DFT results

When the (001) facet of TiVO<sub>4</sub> (Pmma) (film 9.4 angstroms in thickness) is calculated with DFT (LDA), the calculated band gap is 0.00 eV.